DFT results

When the (110) surface of InSb (F-43m) is measured, the electron affinity is 4.59 eV (single crystal, (110) face, photoelectric threshold minus gap). Within PBE, indium antimonide-I(110) surface (4.7 Å thick film) is found to have an E_vac − E_CBM of 3.8 eV.
A neutral Ga-on-In antisite in InGaZnO4 (R3m) (28-atom cell, from the pure elements) was studied in PBEsol+D3(BJ) (remark: doubtful: it includes the strain energy of another functional's geometry), where its formation enthalpy equals -0.3 eV.
Ti2TaWN2 (P4mm) was studied in PBEsol (remark: without LO-TO splitting), where its maximum zone-center phonon frequency (no LO-TO splitting) equals 592 cm⁻¹.
Within WC, rock-salt indium nitride (remark: doubtful) is found to have an electronic DOS in a window of about ±0.4 eV centered on the Fermi energy of 0.034 states/eV per atom.
tetragonal Ti4CN3(110) surface (P4/mmm, no. 123) (8.5 Å thick film) was studied in PET-OMat-S (machine-learned potential), where its γ_surf equals 1.2 J m-2.
Within CHGNet 0.3.0 (machine-learned potential), hexagonal MgAl3 (P6_3/mmc, no. 194) is found to have a frequency of the highest optical mode at Γ in the computed cell of 200.9 cm⁻¹ and a mixing enthalpy (reference states: Mg and Al, both in space group P63/mmc) of -30.64 meV per atom.
Within LDA, hcp cesium is found to have an electronic DOS in a window of about ±0.2 eV centered on the Fermi energy of 1.118 states/eV per atom and a mean magnitude of the group velocity on the Fermi surface of 5.338 10⁵ m/s.
Within PBE, a Ga atom occupying an Al lattice site (Ga_{Al}) (next to 3 Al and 3 Mg) in monoclinic BaMg2Al2 (Cm, no. 8) (1 of 12 replaced) is found to have an electronic DOS in a window of about ±0.4 eV centered on the Fermi energy of 0.554 states/eV per atom.